DFT results

trigonal LaYSiN2O2 [P3m1, no. 156] | LAK | formation energy -2.21 eV per atom
hexagonal SrHOCl [P63mc, no. 186] | PBEsol | volume 18.1 Å³ per atom
rhombohedral BaTl2Se2O8 [R-3m, no. 166] | r2SCAN (remark: doubtful) | hole mass (harmonic mean over directions) 2.515 m_e
trigonal CoRuAl [P3m1, no. 156], lattice parameters set to CoAgAl values | PBEsol | transverse speed of sound in a polycrystal 3.093 km/s | elastic Debye temperature 422.0 K